First-principles data

W adatom on the Si-terminated (101) surface of C11b WSi$_{2}$, ideal cut, lowest-energy termination / RPBE + transition-state theory with r2SCAN vibrations (remark: the same calculation in r2SCAN missed its lab check on pure metals' adatoms; uses lower magnetic states in which it wasn't relaxed; this ideal face wouldn't be stable in equilibrium) / lg D$_{defect}$ (D in cm²/s, 300 °C, along [010]) -10.0